Computed values

Calculations on the reaction HCOOH → O2CH* + H* (by O-H scission, opening one of the surface's Si-O bonds) on amorphous SiO₂ with 4.1 OH per 100 Å² of surface (1.45 nm² surface unit cell, gas-phase pressure of 10 Pa) with transition-state theory on HSE06-D3(BJ)//r2SCAN+rVV10 (remark: r2SCAN+rVV10 missed its lab check on sticking probabilities; a lower path may exist; one patch of a glass that a learned potential made; the product can fall back, so it assumes a further step that takes 1 s; the slab has a lower form; with estimated vibrations) yield a log10 of the site-normalized net reaction rate in s⁻¹ at 150 °C, with competing channels neglected of -6.3, a log10 of the site-normalized net reaction rate in s⁻¹ at 250 °C, with competing channels neglected of -5.3, a log10 of the site-normalized net reaction rate in s⁻¹ at 350 °C, with competing channels neglected of -6.1 and a log10 of the site-normalized net reaction rate in s⁻¹ at 450 °C, with competing channels neglected of -7.3.